DFT results

| Crystal | Symmetry | System | Functional | Remark | Result |
|---|---|---|---|---|---|
| Fe<sub>3</sub>TlSe<sub>3</sub> | P6<sub>3</sub>/m | - | GGA-PBE | - | density of states within about 0.4 eV of the Fermi level 0.582 states/eV per atom; spin polarisation near the Fermi level 38.01 %; largest spin moment on one atom 2.039 μB |
| HfZr<sub>2</sub>Nb<sub>2</sub>O<sub>10</sub> | R-3m | (0001) in-plane biaxial strain of +2% | GGA-PBEsol | doubtful | density of states within about 0.4 eV of the Fermi level 0.513 states/eV per atom |
| IrCo | R-3m | (0001) in-plane biaxial strain of -1.6% | GGA-PBEsol | - | density of states within about 0.4 eV of the Fermi level 1.264 states/eV per atom; largest spin moment on one atom 1.389 μB; energy relative to the unstrained cell 15.29 meV/atom; mean in-plane stress, positive in tension -12.66 GPa |
| WMoTe4 | Pmn21 | - | LDA | - | density of states within about 0.4 eV of the Fermi level 0.334 states/eV per atom |
| SnSi5 | P-3m1 | on the lattice of GeSi5 | GGA-PBE | - | density of states within about 0.4 eV of the Fermi level 0.105 states/eV per atom |
| IrMn | P4/mmm | +1.2% biaxial strain in the (001) plane | SCAN | - | density of states within about 0.4 eV of the Fermi level 0.992 states/eV per atom; largest spin moment on one atom 3.047 μB; energy relative to the unstrained cell 3.754 meV/atom; mean in-plane stress, positive in tension 3.944 GPa |
| RuCo<sub>2</sub>TiSi<sub>8</sub> | P4/mmm | - | GGA-PBEsol | - | density of states within about 0.4 eV of the Fermi level 0.289 states/eV per atom |
| ZrTi<sub>3</sub>Si<sub>8</sub> | C222 | - | GGA-PBEsol | - | density of states within about 0.4 eV of the Fermi level 0.352 states/eV per atom |
| TiPt<sub>3</sub>SSe<sub>7</sub> | Pm | at 2 GPa | GGA-PBE | - | density of states within about 0.4 eV of the Fermi level 0.245 states/eV per atom |
| HfNb<sub>3</sub>O<sub>8</sub> | Cmmm | - | GGA-PBEsol | - | density of states within about 0.4 eV of the Fermi level 0.545 states/eV per atom |
| RuMn<sub>3</sub>Te<sub>8</sub> | R-3 | - | GGA-PBE | - | density of states within about 0.4 eV of the Fermi level 0.611 states/eV per atom; spin polarisation near the Fermi level -68.50 %; largest spin moment on one atom 1.300 μB |
| TiMo2SnSe8 | C2/m | - | GFN1-xTB (tight binding) | doubtful: it relaxed to a cell whose proportions differ from the given one's by over 8% | density of states within about 0.4 eV of the Fermi level 0.842 states/eV per atom; shear modulus (Hill average) 18.73 GPa; Young's modulus (Hill average) 46.87 GPa |